Crystal & Case & Method & Remark & Result \\
\hline
amorphous 4:2:3 indium-gallium-zinc oxide & nearest metal to an H on metal at an O vacancy holding two H (charge +2) & HSE06 ΔSCF on r2SCAN geometries & not checked against measurements; a learned potential made the glass; without the cell's charged background, about 0.2 eV higher per unit of positive charge & core-level In 3d binding-energy shift (relative to its element's mean in the defect-free film, mean over 4 sites where that is In) 0.15 eV; core-level In 3d binding-energy shift (relative to its element's mean in the defect-free film, lowest of 4 sites where that is In) -0.16 eV; core-level In 3d binding-energy shift (relative to its element's mean in the defect-free film, highest of 4 sites where that is In) 0.46 eV \\
amorphous indium gallium oxide with an atomic In:Ga ratio of 2:1 & In atom (with a share of the trapped electrons; neighbours O at 2.10, 2.15, 2.25 and 2.27 Å; nearest metal Ga at 2.60 Å; 4.53 Å from the defect) at interstitial H (charge -1; as a hydroxyl; nearest metals Ga at 2.4 Å, In at 2.7 Å, In at 2.8 Å, In at 2.8 Å and In at 3.2 Å) & r2SCAN ΔSCF & not checked against measurements; a learned potential made the glass; it may ionize in a larger cell; metals trap two of the electrons, and in HSE06 such forms are almost never as stable as charge +1; without the cell's charged background, about 0.2 eV higher per unit of positive charge & core-level In 3d binding-energy shift (relative to its element's mean in the defect-free film) -0.51 eV \\
amorphous InGaZnO4 (cooled at 3 K/ps) & In atom (neighbours O at 2.05, 2.09, 2.12, 2.18 and 2.19 Å; nearest metal In at 3.08 Å; 2.38 Å from the defect) at an O vacancy (charge +2; the missing O was bonded to 2 In, 1 Ga and 1 Zn; nearest metals In at 2.4 Å, In at 2.5 Å, Zn at 2.5 Å, Ga at 2.9 Å and Ga at 3.4 Å) & LAK ΔSCF on r2SCAN geometries & not checked against measurements; a learned potential made the glass; without the cell's charged background, about 0.2 eV higher per unit of positive charge & core-level In 3d binding-energy shift (relative to its element's mean in the defect-free film) 0.42 eV \\
amorphous 5:1:6 indium-gallium-zinc oxide & In atom (with a share of the trapped electrons; neighbours O at 2.09, 2.12, 2.19 and 2.25 Å; nearest metal Zn at 3.02 Å; 2.27 Å from the defect) at an O vacancy (charge 0; the missing O was bonded to 2 In and 2 Zn; nearest metals Zn at 2.1 Å, In at 2.3 Å, Zn at 2.3 Å, In at 2.5 Å and Zn at 2.9 Å) & HSE06 ΔSCF on r2SCAN geometries & not checked against measurements; a learned potential made the glass; it may ionize in a larger cell & core-level In 3d binding-energy shift (relative to its element's mean in the defect-free film) -0.91 eV \\